Computed values

Within ωB97M-V//ωB97X-D3(BJ), gaseous NiCl2(tmeda) (name: dichloro(tetramethylethylenediamine)nickel) (remark: not checked against measurements; a ground state's spin is unsure) is found to have an ionization energy (adiabatic) of 8.44 eV.
Within r2SCAN on r2SCAN+rVV10 geometries, a surface O atom (bonded to 2 Hf, and to Sn of the adsorbate; 0.1 Å above the adsorbate-free surface's top heavy atom) beside intact adsorbed Sn(NMe2)4 on bare monoclinic HfO2(-111) (coverage 0.76 per nm²) is found to have a ground-state partial charge on O from Bader analysis of -1.29 e and a net Bader charge of the core-ionized oxygen atom, core-hole charge included of -0.80 e.
Within r2SCAN meta-GGA, interstitial Cl in amorphous In-Ga-Zn oxide (In:Ga:Zn = 3:1:1) (remark: a learned potential made the glass; not checked against measurements; a lower hop is often missed; one hop doesn't show how mobile it is) is found to have a standard deviation across sites of the lowest single-hop activation energy of Cl, charge -1 of 0.47 eV.
Within HISS, three-coordinated Ge defect (2 × Ge, 1 × O neighbors) near the interface of Ge(001) with HfO2 (0.4 Å into the Ge from interface 2, the lower (001) face of Ge against HfO2, total charge 0, reaction: Ge-H + H′2 → Ge-H′ + HH′) (remark: one path at one site in one model; an end point may not be fully relaxed; more than one step, with one saddle converged; not checked against measurements) is found to have an E(TS) w.r.t. isolated passivated site (q = 0) + gas-phase H2 of 1.25 eV.
Within r2SCAN meta-GGA, Ga vacancy (V_Ga) near the heterojunction of pseudomorphic Al0.5Ga0.5N with GaN(0001) (in GaN, 6.2 Å from interface 1 (GaN (0001), Ga face, against Al0.5Ga0.5N), 4 N neighbours) (remark: one site in one model; a metastable level in HSE06; a broken-symmetry spin state; the same calculation in HSE06 missed its lab check) is found to have a +1/0 trap level above the GaN valence band edge of 0.05 eV.
An N atom (bonded to 2 C and Ti; one of 2 alike) of intact adsorbed Ti(NMe2)4 on pristine (-111) facet of m-ZrO2 (θ = 0.75 nm⁻²) was studied in HSE06 ΔSCF on r2SCAN+rVV10 geometries (remark: its lab check passed, but had no case like this), where its N 1s core ionization energy (relative to the vacuum level of the surface with no adsorbate, calibrated using one experimental peak) equals 402.47 eV.
The reaction Hf* + 4 F* + 4 CH3SH(g) → Hf vacancy + Hf(SCH3)4(g) + 4 HF(g) at a top Hf atom (originally bonded to 6 F) on HfF4 surface with (100) orientation (lateral cell area of 1.52 nm²) was studied in ωB97M-V//r2SCAN+rVV10 (remark: r2SCAN+rVV10 missed its lab check on which materials etch), where its overall reaction energy per removed atom equals 7.39 eV.
monoclinic P21/c Hf0.5Zr0.5O2 with 1.56% anion-site C doping and 1.56% of O sites vacant for charge compensation (fully relaxed, single Hf16Zr16CO62 SQS) was studied in HSE06 hybrid DFT, where its mean static k value at fixed strain equals 18.1, its ε_min^S (static, smallest principal value) equals 15.7, its intermediate principal clamped static permittivity ε^S equals 18.8 and its largest principal low-frequency dielectric constant, clamped (fixed strain) equals 19.8.
Within r2SCAN+rVV10, parallel CdI2-type CaBr2 bilayer, AbC BcA stacking (sites lettered from the bottom, anions in capitals) (stacking order: bottom → top, anions: uppercase) (remark: not checked against measurements) is found to have a stacking energy relative to AbC AbC of -2.51 meV per unit cell.
Within HSE06 on r2SCAN geometries, the V_Ga defect at the pure-edge Lomer dislocation with Ga core in gallium(III) phosphide (space group F-43m) (Burgers vector 1/2⟨110⟩, line along ⟨110⟩, glide plane (001), core structure: 5/7 ring, one defect per 15.4 Å of line) (remark: the same calculation in r2SCAN missed its lab check in Si; may be much too strong, as the cell's other dislocations add to the shear; includes the potential of a charged line, which depends on the cell; the crystal between the cell's cores is strongly sheared; a neighbour fills the vacancy at the core or in the bulk) is found to have a dislocation binding energy with the Fermi level at the middle of the band gap, positive if attractive, defect charge -2 in the bulk and +1 at the dislocation core of 2.81 eV, a segregation energy to the dislocation for charge state +1, sign chosen so that positive means attraction of 3.13 eV and a segregation energy to the dislocation for charge state -3, sign chosen so that positive means attraction of 0.46 eV.
Within RPBE//rev-vdW-DF2, the reaction MoCp(CO)2(NO)* → Mo(CO)2(NO)* + (Cp)* on Mo(110) precovered with 9.1 CO per nm² (simulation cell of 1.75 nm² in the surface plane) (remark: a lower path may have been missed; any barrier to entering the layer is left out; only an estimate, as no saddle converged) is found to have a transition-state energy referenced to the vapor-phase reactant of 2.43 eV.
Within HSE06 hybrid DFT, Be on Al's site in α-Al2O3 (space group R-3c) (net spin 2 μB at charge +1 and 1 μB at charge 0) (remark: from an extrapolated curve; such barriers missed their lab check, and real ones can be far lower) is found to have a classical thermal barrier for hole capture from the 1D configuration-coordinate model, starting charge state 0 of 0.03 eV and a Marcus barrier for valence-band hole capture by the 0 charge state of 0.03 eV.
The band of the Ir-Si stretch of Si bonded to Ir and three Si (mixed with the motion of the slab's own bonds; one mode per cell) at the reacting site after the step Si-H* + Ir(acac)3 → Si-Ir(acac)2* + Hacac on H-terminated Si(100)-(2×1) (one H per dimer atom) (lateral cell size 1.2 nm²) was studied in DFT (PBEsol) (remark: not checked against measurements; the product may have lower forms; less sure, as it couples to atoms that were held), where its IR intensity per cell with the field normal to the surface equals 19 km/mol.
The reaction O-Sn(NMe2)3* + H2O → O-Sn(NMe2)2(OH)* + HNMe2 (co-reactant's ligand exchange; following O-H* + Sn(NMe2)4 → O-Sn(NMe2)3* + HNMe2; the grafted Sn is bonded to two O of the surface) on amorphous InGaZnO4 with 6.9 OH/nm² (1.16 nm² slab cell) was studied in rev-vdW-DF2//r2SCAN+rVV10 (remark: not checked against measurements; one patch of a glass that a learned potential made), where its E(separated products, best site found) − E(separated reactants) equals -0.40 eV.
polar orthorhombic HfO2 (space group Pca2_1) with 6.25% of the cations replaced by Y and 6.25% by Nb ((001)-oriented film at +2% epitaxial strain, biaxial, one Hf28Y2Nb2O64 special quasirandom structure, uniform switching through the t-phase) was studied in DFT-LDA (remark: not checked against measurements; the tetragonal structure is no minimum here, so the path may pass by others), where its relative energy of the reversed state (initial state = 0, dopants not redistributed) equals -2.8 meV per formula unit and its spontaneous polarisation along c, taken as half the switched charge equals 50.1 μC cm⁻².
a silicon vacancy close to the interface between an Al2O3 overlayer and 4H-SiC(0001) (Al2O3 on Si-face 4H-SiC(0001), interface 1, 5.9 Å deep in the 4H-SiC, site with 4 C neighbours) was studied in HSE06 hybrid DFT (remark: one site in one model; the defect moves or rebonds away from this site; this method missed its lab check), where its E(+1/0) − E_V, with E_V of amorphous Al2O3 equals 3.53 eV, its E_C − E_t (+1/0, a-Al2O3) equals 1.91 eV, its thermodynamic transition level ε(0/-1) relative to the 4H-SiC valence band maximum equals 2.07 eV, its 0/-1 defect level measured down from the conduction-band bottom of 4H-SiC equals 1.07 eV, its E(0/-1) − E_V, with E_V of amorphous Al2O3 equals 3.56 eV and its E_C − E_t (0/-1, a-Al2O3) equals 1.87 eV.
Within r2SCAN meta-GGA, crystalline GaAlAs2 (P-4m2) with 6.8×10²⁰ cm⁻³ of Se impurities at 3.12% As-site occupancy (ordered alloy, periodic dopants in charge state q = 0, undoped lattice parameters from r2SCAN, w/o SOC) (remark: not checked against measurements) is found to have a scattering potential of the dopant for conduction electrons (product of cell volume and r.m.s. matrix element, wave vector change 1.11 Å⁻¹, 0.00 eV from the band edge) of 63 eV Å³.
Within binary-encounter-Bethe (BEB) theory on Hartree-Fock orbitals with an ωB97M-V threshold, gaseous S(OH)(OEt) (name: ethoxo(hydroxo)sulfur) (remark: this method missed its lab check) is found to have a maximum total electron-impact ionization cross section of 11.6 Å².
Within HSE06 hybrid DFT, Ca on Al's site next to Mg on Al's site in wurtzite AlN (space group P63mc) (charge 0, spin 1, about Cs symmetry, nucleus: N with 4 Al at 1.86 to 1.90 Å, 2.79 Å from the atom with the most spin, mean of 2 alike) (remark: the ground state is unsure) is found to have a ¹⁴N A-tensor eigenvalue of smallest magnitude of 0.04 MHz, an intermediate-magnitude principal value of the ¹⁴N hyperfine tensor of 0.06 MHz, a largest-magnitude principal value of the ¹⁴N hyperfine tensor of 5.25 MHz and a core-polarization correction to the ¹⁴N Fermi-contact hyperfine coupling of -1.65 MHz.
Within rev-vdW-DF2, an ordered monolayer of the carboxylic acid C12H25NO2 (R-COOH → RCOO* + ½ H2, R = 11-aminoundecyl) on bare (110)-oriented tungsten surface (coverage 4.04 molecules nm⁻², 2 per surface cell) (remark: this kind of calculation missed its lab check; such changes were mostly too negative; a carboxylate has bent over, and binds through its carbon too) is found to have a WF shift vs. uncoated substrate of -2.22 eV.
Within r2SCAN meta-GGA, titanium in an interstitial position in ordered In0.25Al0.75P (space group P-43m) (chemically ordered alloy) (remark: this charge state isn't settled) is found to have a QTAIM charge of the Ti atom with the defect in the -1 charge state of 0.88 e.
An O atom (bonded to 1 Ga and 3 Zn; 2.70 Å from the defect) at an O vacancy holding one H (charge +1; as H on metal; the missing O was bonded to 1 Ga and 2 Zn; nearest metals Ga at 1.7 Å, Zn at 1.9 Å, Zn at 2.1 Å, Ga at 3.2 Å and Zn at 3.2 Å) in amorphous Ga-Zn mixed oxide with a molar Ga-to-Zn ratio of 1:5 was studied in HSE06 on r2SCAN geometries (remark: such values missed their lab check; a learned potential made the glass), where its C_Q(¹⁷O) equals 3.81 MHz.
gaseous GeMe3(NiPr2) (name: (diisopropylamino)trimethylgermane) was studied in ωB97M-V//ωB97X-D3(BJ), where its contribution of nitrogen 2p atomic orbitals to the molecular orbital that loses an electron on vertical ionization equals 72 %, its contribution of carbon 2p atomic orbitals to the molecular orbital that loses an electron on vertical ionization equals 19 %, its contribution of carbon 2s atomic orbitals to the molecular orbital that loses an electron on vertical ionization equals 4 % and its r_rms (ionized orbital, vertical ionization) equals 1.7 angstrom.
The band of the Al-Si stretch of Si bonded to Al and three C (mixed with the motion of the slab's own bonds; 2 modes per cell) at the reacting site before the step SiMe3* → SiMe2* + Me* (earlier: SiMe3(NMe2) dissociates at its bond to NMe2) on bare Al(111) (1.1 nm² cell) was studied in r2SCAN+rVV10 (remark: not checked against measurements), where its IR intensity per cell with the field normal to the surface equals 1.4 km/mol.